DFT results

Formula  System  Functional  QTAIM atomic charge of Mg in the ground state [e]  Mg Bader charge variation ΔQ with respect to the perfect lattice [e]
MgO  rhenium replacing magnesium (ReMg), charge -1, atom: Mg with 6 O at 1.98 to 2.11 Å, 4.2 Å from the defect  r2SCAN  1.66  -0.01